The reaction SiH4(g) + H* → SiH3* + H2(g) (exchange with a surface group; the molecule's Si atom gives one of its own H atoms to the leaving group, and takes the surface's) at a surface Si atom on H-terminated Si(001)-(2×1) under −1.5% in-plane strain (slab model with a 2.29 nm² lateral cell) was studied in RPBE//r2SCAN+rVV10 (remark: not checked against measurements), where its E$_{ads}$ of the unreacted molecule (negative = bound) equals 0.18 eV, its overall reaction energy, from separated reactants to separated products equals 0.02 eV, its energy of the adsorbed products relative to the separated reactants, before desorption equals 0.09 eV and its desorption energy of the gas-phase product equals -0.06 eV. Within r2SCAN+rVV10, the etch step (*Si)Si(OH)3 + H2O(g) → *SiH + Si(OH)4(g) (H2O breaking the last Si-Si back bond; once the site has reacted with 2 H2O) on dimerized Si$_{0.5}$Ge$_{0.5}$(100)-(2×1) with all dimer atoms singly capped by hydrogen (Si–O = 1.63/1.64/1.65 Å and Si–Si = 2.36 Å at the reacting Si before scission of its 2.36 Å bond, 1.22 nm² supercell) (remark: not checked against measurements; one random arrangement of the alloy) is found to have an adsorption energy ΔE$_{ads}$ of the unreacted species (more negative = more strongly bound) of -0.49 eV. Within rev-vdW-DF2//r2SCAN+rVV10, the reaction O-AlMe(OiPr)* + H → O-AlMe* + iPrOH (ligand's removal by a hydrogen atom; following O-H* + AlMe2(OiPr) → O-AlMe(OiPr)* + CH4; the grafted Al is bonded to one O and one OH of the surface) on α-cristobalite SiO$_{2}$(101) surface with a single-silanol density of 4.9 nm⁻² (slab model with a 1.63 nm² lateral cell) (remark: not checked against measurements) is found to have an E$_{ads}$ of the unreacted molecule (negative = bound) of -0.08 eV, an overall reaction energy, from separated reactants to separated products of 0.77 eV, an energy of the adsorbed products relative to the separated reactants, before desorption of 0.13 eV and a desorption energy of the gas-phase product of 0.64 eV.